First-principles data

DFT-PBEsol predicts that GeC (#45) has a volume of 11.4 Å³/atom.
DFT-PBEsol gives K<sub>2</sub>CdTe<sub>2</sub> (#72) a volume of 37.3 Å³/atom.
DFT-PBEsol predicts that CaMg<sub>2</sub>CdO<sub>4</sub> (#65) (biaxially strained by +1.5% in the (001) plane) has a volume of 11.8 Å³/atom.
rMS-RPBEl predicts that BaPdAsO<sub>6</sub> (#149) has a volume of 14.9 Å³/atom.
PBEsol+D3 gives AgHg2GaTe4 (I-42m) (+2.4% biaxial strain in the (001) plane) a volume of 31.3 Å³/atom.
Stillinger-Weber (force field) predicts that Zn<sub>3</sub>HgS<sub>4</sub> (#215) has a volume of 21.2 Å³/atom.
DFT-r2SCAN predicts that Pb4CdSTe4 (R-3m) (+1.6% biaxial strain in the (0001) plane) has a volume of 32.1 Å³/atom.
DFT (LDA) gives CaAuZn<sub>2</sub>Si (#107) a volume of 17.7 Å³/atom.
DFT-r2SCAN gives BeAg2GeO4 (I-4) a volume of 11.8 Å³/atom.
DFT-PBEsol gives Fr<sub>2</sub>Rb<sub>2</sub>Cu<sub>3</sub>AgTe<sub>4</sub> (#8) a volume of 32.5 Å³/atom.
DFT-r2SCAN predicts that TaNi<sub>6</sub>Ga (#123) has a volume of 11.5 Å³/atom.
MACE-MPA-0 (machine-learned potential) gives Ba4SiGeS4Se4 (Pm) (-0.75% uniaxial strain along [010]) a volume of 30.4 Å³/atom.